Computed values

MoMnSe4 in C2/m, on the lattice of CrMnSe4 by SOGGA -> average DOS within approximately ±0.2 eV of the Fermi level 0.682 states/eV per atom, DOS spin polarization near EF -14.94 %, highest spin magnetic moment among all atomic sites 2.893 μB
Pb3Zn2SeTe4 in R3m, #160 by DFT-PBEsol -> average DOS within approximately ±0.2 eV of the Fermi level 0.104 states/eV per atom
Pd2AgGe in P4/mmm, #123 by hybrid DFT (HSE06) -> average DOS within approximately ±0.2 eV of the Fermi level 0.383 states/eV per atom, average Fermi velocity 7.509 10⁵ m/s
Sc4FeZn in P4/mmm, #123, in the Ti4FeZn lattice by r²SCAN-L -> average DOS within approximately ±0.2 eV of the Fermi level 1.076 states/eV per atom
MnCoAl2 in P4/mmm, #123 by HLE17 -> average DOS within approximately ±0.2 eV of the Fermi level 0.533 states/eV per atom, average Fermi velocity 4.631 10⁵ m/s, DOS spin polarization near EF -25.43 %, highest spin magnetic moment among all atomic sites 3.204 μB
MoCl3 in Pm-3m by DFT-PBEsol -> average DOS within approximately ±0.2 eV of the Fermi level 1.156 states/eV per atom, average Fermi velocity 3.993 10⁵ m/s
CuZnS2 in P3m1, #156 by r²SCAN+D3(BJ) -> average DOS within approximately ±0.2 eV of the Fermi level 0.471 states/eV per atom, average Fermi velocity 3.965 10⁵ m/s
Na6CdSn2 in C2/m, #12, -3% biaxial (100) strain at constant perpendicular cell length by DFT (r2SCAN) -> average DOS within approximately ±0.2 eV of the Fermi level 0.105 states/eV per atom, strain energy Es 8.652 meV/atom, direction-averaged in-plane stress σip (positive for tension) -1.502 GPa